| crystal | space group | theory | result |
|---|---|---|---|
| Ca2Pd4AuSn3 | P-4m2, No. 115 | DFT (r2SCAN) | per-atom electron population of the occupied Sn(5p) states 3.0; barycentre of the filled part of the Sn 5p band referenced to the Fermi energy -3.01 eV |
| Mn5Rh6Sn | Immm, No. 71 | DFT (r2SCAN) | per-atom electron population of the occupied Sn(5p) states 2.8; barycentre of the filled part of the Sn 5p band referenced to the Fermi energy -4.23 eV |
| Fr2Te5 | C2/m, No. 12 | r2SCAN+rVV10 | per-atom electron population of the occupied Te(5s) states 1.9; normalized first moment of the occupied Te 5s projected density of states about the VBM -10.88 eV; per-atom electron population of the occupied Te(5p) states 4.3; normalized first moment of the occupied Te 5p projected density of states about the VBM -2.35 eV |
| Sc2ZrFe4Si4 | Immm | DFT (r2SCAN) | per-atom electron population of the occupied Si(3p) states 3.2; barycentre of the filled part of the Si 3p band referenced to the Fermi energy -3.38 eV |
| LiCeOSe | P4/nmm, No. 129 | DFT (r2SCAN) | per-atom electron population of the occupied Se(4p) states 5.1; normalized first moment of the occupied Se 4p projected density of states about the VBM -3.49 eV |
| TiAgAuIn | I-4m2, No. 119 | DFT (r2SCAN) | per-atom electron population of the occupied In(5s) states 1.3; barycentre of the filled part of the In 5s band referenced to the Fermi energy -6.87 eV; per-atom electron population of the occupied In(5p) states 2.8; barycentre of the filled part of the In 5p band referenced to the Fermi energy -3.64 eV |
| Sr2RhCu3Ga4 | P-4m2 | DFT (r2SCAN) | per-atom electron population of the occupied Ga(4p) states 2.5; barycentre of the filled part of the Ga 4p band referenced to the Fermi energy -2.52 eV |
| SrAg8In3 | R3m, No. 160 | DFT (r2SCAN) | per-atom electron population of the occupied Ag(4d) states 9.8; barycentre of the filled part of the Ag 4d band referenced to the Fermi energy -4.86 eV; per-atom electron population of the occupied In(5s) states 1.5; barycentre of the filled part of the In 5s band referenced to the Fermi energy -4.97 eV; per-atom electron population of the occupied In(5p) states 2.3; barycentre of the filled part of the In 5p band referenced to the Fermi energy -2.75 eV |
| half-Heusler TbNiSb | F-43m, No. 216 | DFT (r2SCAN) | per-atom electron population of the occupied Sb(5p) states 3.7; normalized first moment of the occupied Sb 5p projected density of states about the VBM -3.16 eV |
| HfNiRuAl | F-43m, No. 216 | DFT (r2SCAN) | per-atom electron population of the occupied Hf(5d) states 3.0; barycentre of the filled part of the Hf 5d band referenced to the Fermi energy -3.22 eV; per-atom electron population of the occupied Ni(3d) states 8.8; barycentre of the filled part of the Ni 3d band referenced to the Fermi energy -2.60 eV; per-atom electron population of the occupied Ru(4d) states 7.5; barycentre of the filled part of the Ru 4d band referenced to the Fermi energy -2.74 eV |
| Nb3TeI4Cl3 | P3m1 | r2SCAN+rVV10 | per-atom electron population of the occupied I(5p) states 5.2; normalized first moment of the occupied I 5p projected density of states about the VBM -2.58 eV; per-atom electron population of the occupied Cl(3p) states 5.2; normalized first moment of the occupied Cl 3p projected density of states about the VBM -4.78 eV |
| MgZn3Al12 | P4/mmm, No. 123 | DFT (r2SCAN) | per-atom electron population of the occupied Zn(3d) states 9.9; barycentre of the filled part of the Zn 3d band referenced to the Fermi energy -7.92 eV; per-atom electron population of the occupied Al(3p) states 2.3; barycentre of the filled part of the Al 3p band referenced to the Fermi energy -4.36 eV |
| K3Co2H9 | P63/mmc, No. 194 | DFT (r2SCAN) | per-atom electron population of the occupied K(3p) states 6.0; normalized first moment of the occupied K 3p projected density of states about the VBM -13.28 eV; per-atom electron population of the occupied Co(3d) states 7.9; normalized first moment of the occupied Co 3d projected density of states about the VBM -1.06 eV; per-atom electron population of the occupied H(1s) states 1.3; normalized first moment of the occupied H 1s projected density of states about the VBM -2.97 eV |
| La3Pd2Pt2Ge4 | Immm | DFT (r2SCAN) | per-atom electron population of the occupied La(5d) states 2.0; barycentre of the filled part of the La 5d band referenced to the Fermi energy -2.48 eV; per-atom electron population of the occupied La(4f) states 0.2; barycentre of the filled part of the La 4f band referenced to the Fermi energy -1.88 eV; per-atom electron population of the occupied Pd(4d) states 9.2; barycentre of the filled part of the Pd 4d band referenced to the Fermi energy -3.38 eV |
| BaNiHfS3 | P21/m, No. 11 | DFT (r2SCAN) | per-atom electron population of the occupied Ba(5p) states 6.0; barycentre of the filled part of the Ba 5p band referenced to the Fermi energy -14.11 eV; per-atom electron population of the occupied Ni(3d) states 8.9; barycentre of the filled part of the Ni 3d band referenced to the Fermi energy -1.73 eV; per-atom electron population of the occupied Hf(5d) states 2.9; per-atom electron population of the occupied S(3p) states 4.9 |
| Y2Ni3RuP4 | P-4m2 | DFT (r2SCAN) | per-atom electron population of the occupied P(3p) states 3.7; barycentre of the filled part of the P 3p band referenced to the Fermi energy -5.07 eV |
| Ni9Ge2Si | P4/mmm, No. 123 | DFT (r2SCAN) | per-atom electron population of the occupied Si(3p) states 3.0; barycentre of the filled part of the Si 3p band referenced to the Fermi energy -5.12 eV |
| C20H18N2O2S2 | P-1, No. 2 | r2SCAN+rVV10 | per-atom electron population of the occupied C(2p) states 2.7; normalized first moment of the occupied C 2p projected density of states about the VBM -5.49 eV; per-atom electron population of the occupied H(1s) states 0.6; normalized first moment of the occupied H 1s projected density of states about the VBM -6.30 eV; per-atom electron population of the occupied O(2p) states 4.6; normalized first moment of the occupied O 2p projected density of states about the VBM -3.67 eV |
| FeV2(PO4)3 | P-1, No. 2 | r2SCAN+U | per-atom electron population of the occupied Fe(3d) states 6.1; normalized first moment of the occupied Fe 3d projected density of states about the VBM -4.09 eV; per-atom electron population of the occupied V(3d) states 3.0; normalized first moment of the occupied V 3d projected density of states about the VBM -3.56 eV; per-atom electron population of the occupied P(3p) states 1.0; normalized first moment of the occupied P 3p projected density of states about the VBM -7.05 eV |
| C8H6N4OS | P-1, No. 2 | r2SCAN+rVV10 | per-atom electron population of the occupied C(2p) states 2.7; normalized first moment of the occupied C 2p projected density of states about the VBM -5.54 eV; per-atom electron population of the occupied H(1s) states 0.7; normalized first moment of the occupied H 1s projected density of states about the VBM -6.18 eV; per-atom electron population of the occupied O(2p) states 4.8; normalized first moment of the occupied O 2p projected density of states about the VBM -2.81 eV |
| CaSbO2At | Cmcm, No. 63 | DFT (r2SCAN) | per-atom electron population of the occupied Sb(5s) states 1.6; normalized first moment of the occupied Sb 5s projected density of states about the VBM -6.91 eV; per-atom electron population of the occupied Sb(5p) states 1.6; normalized first moment of the occupied Sb 5p projected density of states about the VBM -4.29 eV; per-atom electron population of the occupied O(2p) states 5.1; normalized first moment of the occupied O 2p projected density of states about the VBM -3.85 eV |
| Ba2Pt3Zn5 | Ibam, No. 72 | DFT (r2SCAN) | per-atom electron population of the occupied Ba(5p) states 6.0; barycentre of the filled part of the Ba 5p band referenced to the Fermi energy -13.39 eV; per-atom electron population of the occupied Pt(5d) states 9.4; barycentre of the filled part of the Pt 5d band referenced to the Fermi energy -2.98 eV; per-atom electron population of the occupied Zn(3d) states 10; barycentre of the filled part of the Zn 3d band referenced to the Fermi energy -7.34 eV |
| CuMnCr4S8 | F-43m | DFT (r2SCAN) | per-atom electron population of the occupied S(3p) states 4.7; barycentre of the filled part of the S 3p band referenced to the Fermi energy -3.38 eV |
| Cr3GaC | Cmcm, No. 63 | DFT (r2SCAN) | per-atom electron population of the occupied Cr(3d) states 5.0; barycentre of the filled part of the Cr 3d band referenced to the Fermi energy -2.29 eV; per-atom electron population of the occupied Ga(4s) states 1.1; barycentre of the filled part of the Ga 4s band referenced to the Fermi energy -7.17 eV; per-atom electron population of the occupied Ga(4p) states 2.4; barycentre of the filled part of the Ga 4p band referenced to the Fermi energy -3.25 eV |
| TiW3N4 | Pm-3m | DFT (r2SCAN) | per-atom electron population of the occupied Ti(3d) states 2.6; barycentre of the filled part of the Ti 3d band referenced to the Fermi energy -3.97 eV; per-atom electron population of the occupied W(5d) states 4.3; barycentre of the filled part of the W 5d band referenced to the Fermi energy -4.62 eV; per-atom electron population of the occupied N(2p) states 4.2; barycentre of the filled part of the N 2p band referenced to the Fermi energy -7.07 eV |
| Zr6CuAl | I4/mmm, No. 139 | DFT (r2SCAN) | per-atom electron population of the occupied Zr(4d) states 3.1; barycentre of the filled part of the Zr 4d band referenced to the Fermi energy -1.53 eV; per-atom electron population of the occupied Cu(3d) states 9.7; barycentre of the filled part of the Cu 3d band referenced to the Fermi energy -3.14 eV; per-atom electron population of the occupied Al(3p) states 2.5; barycentre of the filled part of the Al 3p band referenced to the Fermi energy -2.40 eV |
| Cu6AlSi | P4/mmm, No. 123 | DFT (r2SCAN) | per-atom electron population of the occupied Cu(3d) states 9.7; barycentre of the filled part of the Cu 3d band referenced to the Fermi energy -3.59 eV; per-atom electron population of the occupied Al(3p) states 2.7; barycentre of the filled part of the Al 3p band referenced to the Fermi energy -4.19 eV; per-atom electron population of the occupied Si(3p) states 3.4; barycentre of the filled part of the Si 3p band referenced to the Fermi energy -4.36 eV |
| ZrNi6Al | P4/mmm, No. 123 | DFT (r2SCAN) | per-atom electron population of the occupied Zr(4d) states 3.3; barycentre of the filled part of the Zr 4d band referenced to the Fermi energy -3.09 eV; per-atom electron population of the occupied Ni(3d) states 8.9; barycentre of the filled part of the Ni 3d band referenced to the Fermi energy -1.96 eV; per-atom electron population of the occupied Al(3p) states 2.5; barycentre of the filled part of the Al 3p band referenced to the Fermi energy -4.27 eV |
| ScAg2Ga | P63/mmc, No. 194 | DFT (r2SCAN) | per-atom electron population of the occupied Sc(3d) states 1.8; barycentre of the filled part of the Sc 3d band referenced to the Fermi energy -1.97 eV; per-atom electron population of the occupied Ag(4d) states 9.7; barycentre of the filled part of the Ag 4d band referenced to the Fermi energy -5.55 eV; per-atom electron population of the occupied Ga(4s) states 1.4; barycentre of the filled part of the Ga 4s band referenced to the Fermi energy -6.69 eV |
| C12H17NO5S | P-1 | r2SCAN+rVV10 | per-atom electron population of the occupied C(2p) states 2.8; normalized first moment of the occupied C 2p projected density of states about the VBM -4.53 eV; per-atom electron population of the occupied H(1s) states 0.7; normalized first moment of the occupied H 1s projected density of states about the VBM -5.15 eV; per-atom electron population of the occupied O(2p) states 4.7; normalized first moment of the occupied O 2p projected density of states about the VBM -3.22 eV |
| K2Pt(NO2)4Cl2 | P21/c, No. 14 | DFT (r2SCAN) | per-atom electron population of the occupied K(3p) states 6.0; normalized first moment of the occupied K 3p projected density of states about the VBM -11.60 eV; per-atom electron population of the occupied Pt(5d) states 8.2; normalized first moment of the occupied Pt 5d projected density of states about the VBM -3.50 eV; per-atom electron population of the occupied N(2p) states 2.5; normalized first moment of the occupied N 2p projected density of states about the VBM -7.57 eV |
| Ca2MgIn8 | P4/mmm | DFT (r2SCAN) | per-atom electron population of the occupied In(5s) states 1.3; barycentre of the filled part of the In 5s band referenced to the Fermi energy -5.12 eV; per-atom electron population of the occupied In(5p) states 2.2; barycentre of the filled part of the In 5p band referenced to the Fermi energy -2.72 eV |